## wz-Al0.83Sc0.17N with a cation-site Lu concentration of 8.33%, no applied stress, one SQS realization with cell contents Al36Sc8Lu4N48
r²SCAN+rVV10 results
mean atomic charge of Al from Bader analysis: 2.49 e
mean atomic charge of Lu from Bader analysis: 1.92 e
mean atomic charge of Sc from Bader analysis: 1.89 e
mean atomic charge of N from Bader analysis: -2.34 e

## Cu2O(100) with 5.6 bridging OH per nm² (a model of copper's native oxide), reaction O-H* + MoCl5 → O-MoCl4* + HCl at a full inhibitor layer of acetic acid (bound by AcOH + OH* → C2H3O2* + H2O; 5.6 per nm²), less one molecule per cell,, 1.43 nm² cell
rev-vdW-DF2//r²SCAN+rVV10 results
remark: not checked against measurements; an unconfirmed saddle
E_TS − E(separated reactants): 0.33 eV
transition-state energy relative to the adsorbed state: 1.08 eV
shift of the transition-state energy by the inhibitor, inhibited less uninhibited surface, each at its best site: 1.82 eV

## amorphous SiO2 film with TiN(001) top and bottom electrodes and 1.7 × 10¹⁴ cm⁻² of extra oxygen, Si atom (bonded to 3 O at 1.59 to 1.74 Å and 1 Si at 2.36 Å; 1.4 Å from the defect's centre; 2.9 Å into the amorphous SiO2 from the electrode's outer plane) at an O vacancy (3.8 Å into the amorphous SiO2 from the electrode's outer plane) in a stack
r²SCAN ΔSCF results
remark: atoms' shifts narrowly missed their lab check; one small model of the interface; the shift's zero is unsure by a few tenths of an eV; the frozen core made Si's shifts 12% too large in test molecules
Si 2p BE shift (reference: mean peak position in defect-free amorphous SiO2, 3–5.5 Å from the metal): -1.29 eV

## bare Mo(110), surface Mo atom (bonded to 10 Mo, and to I of the adsorbate; level with the adsorbate-free surface's top heavy atom; one of 3 alike) beside reacted EtI (split into C2H5 (on Mo) and I (on Mo)), coverage 0.89 per nm²
r²SCAN ΔSCF on r²SCAN+rVV10 geometries results
remark: its lab check passed, but had no case like this; other products may be lower
Mo 3d5/2 core-electron binding energy (CEBE) from E_F on a scale anchored to one measured line: 227.67 eV
Mo 3d5/2 CLS relative to the substrate component: -0.23 eV
Mo 3d5/2 CLS in the initial-state approximation, relative to the substrate peak: -0.08 eV
final-state (screening) contribution to the Mo 3d5/2 binding energy shift from the substrate line: -0.15 eV

## HfNi3 (space group R-3m), r2SCAN-relaxed structure
PBEsol + Boltzmann transport with a constant mean free path results
remark: not checked against measurements
[ρ(B) − ρ(0)]/ρ(0) (orbital, B ⊥ J, mean of three axes, Bλ = 100 T nm): 1.1 %
[ρ(B) − ρ(0)]/ρ(0) (orbital, B ⊥ J, mean of three axes, Bλ = 1000 T nm): 41 %
orbital LMR at B × MFP = 100 T nm (mean of three axes): 0.43 %
orbital LMR at B × MFP = 1000 T nm (mean of three axes): 12 %

## gas-phase reaction CdMe2 → CdMe + Me
a collision-limit estimate on ωB97M-V//PBE0-D3(BJ) results
remark: not checked against measurements; may be wrong, to judge by measurements
upper limit of log10 k∞ (k∞ in s⁻¹) at 200 °C: -11.7
upper limit of log10 k∞ (k∞ in s⁻¹) at 300 °C: -6.5
upper limit of log10 k∞ (k∞ in s⁻¹) at 400 °C: -2.8

## lutetium monosilicide (space group Cmcm), substitutional Cl (Cl_Lu) in the off-centre configuration
RPBE + defect scattering theory results
remark: not checked against measurements
orientationally averaged specific residual resistivity (dilute limit): 52.6 μΩ cm per at.%

## gas-phase dissociation AlH(NEt2)⁺ → Al(NEt2) + H⁺
ωB97M-V//ωB97X-D3(BJ) results
remark: not checked against measurements
D(0 K): 9.16 eV